First-principles data

With LAK on r²SCAN geometries, we obtain for an O atom (bonded to 1 In, 1 Ga and 1 Zn; 3.10 Å from the defect) at an O vacancy (charge 0; the missing O was bonded to 2 Ga and 1 Zn; nearest metals Ga at 1.3 Å, Zn at 1.9 Å, Ga at 2.5 Å, Ga at 3.1 Å and Zn at 3.4 Å) in amorphous-phase InGaZnO4 (remark: such values missed their lab check; a learned potential made the glass) a C_Q(¹⁷O) of 3.95 MHz.